Computed values

C₆H₄BrNO (space group No. 4)
functional: LDA
remark: doubtful: it relaxed to a cell whose proportions differ from the given one's by over 8%
energy of formation: 0.0 eV/atom

Al₂ZnGeO₆ (space group No. 164)
functional: SOGGA
remark: doubtful: it includes the strain energy of another functional's geometry
energy of formation: -2.1 eV/atom

Ga₃Nb₄ (space group No. 191)
functional: HSE06
energy of formation: -0.3 eV/atom

Mg₈Mn₃Hf (space group No. 156)
functional: r2SCAN
energy of formation: 0.3 eV/atom

CoAl2Sn2 (space group C2/m)
functional: mBEEF
remark: doubtful: it includes the strain energy of another functional's geometry
energy of formation: 0.0 eV/atom

InRh₂Fe (space group No. 221)
functional: LDA
remark: doubtful: it includes the strain energy of another functional's geometry
energy of formation: -0.2 eV/atom

CdHgSSe (space group Ima2)
functional: r2SCAN
energy of formation: -0.5 eV/atom

Y4AuZn (space group P4/mmm)
functional: vdW-DF-C09
energy of formation: -0.4 eV/atom